First-principles data

| Formula | Case | Theory | Remark | Result |
|---|---|---|---|---|
| L21 Cu₂ScAl | single-crystalline, specularity parameter p = 0, average over crystal orientations | r2SCAN + a Boltzmann size-effect model | not checked against measurements; its bulk resistivity comes from a calculation that missed its lab check | electrical resistivity as a 5 nm thin film at 295 K 26.3 μΩ-cm; electrical resistivity as a 10 nm thin film at 295 K 19.8 μΩ-cm; electrical resistivity as a 20 nm thin film at 295 K 16.4 μΩ-cm; electrical resistivity as a 50 nm thin film at 295 K 14.4 μΩ-cm |
| SnF₄(PH₃)⁻(g, loosely bound complex) → SnF₃(PH₃)(g) + F⁻(g) | - | ωB97M-V//ωB97X-D3(BJ) | not checked against measurements | dissociation energy at 0 K 3.45 eV |
| amorphous Al2O3 | reaction Al-O + CH3OH → Al-OCH3 + H-O of one molecule with one Al-O bond, at one 1.73 Å bond picked for a low transition state, with the attacked Al bonded to 4 O, and the leaving O to 3 Al at angles of 127° and 134° to the bond | r2SCAN+rVV10 | barely checked against measurements; a learned potential made the glass; other bonds change too; probably about 0.2 eV too low, to judge by coupled cluster on molecules; the search is unsure in glasses with a metal; the attacked bond doesn't fully break; includes a lasting rearrangement of the glass | transition-state energy relative to the gas-phase molecule and pristine glass 1.15 eV |
| gas-phase dissociative electron attachment e⁻ + InHMeCl → InHCl + CH3⁻ | - | CCSD(T)//ωB97X-D3(BJ) | not checked against measurements | 0 K thermochemical threshold energy 2.65 eV |